First-principles data

At the ωB97M-V/SMD//B3LYP-D4 level, the cleavage of the Ge-H bond of GeH2(GeH3)-H (a cluster model of germanium) by OH⁻ with N(CH3)4⁺ in aqueous solution (3 more waters included explicitly, 1 mol dm⁻³ etchant with its components already associated, proceeds directly with no adduct) (remark: this method missed its lab check; in ωB97M-V/SMD it lies below a neighboring minimum, so is no barrier from that side) shows a Gibbs free energy of the second transition state (H transfer) relative to the separated reactants at 25 °C of 108.2 kJ mol⁻¹.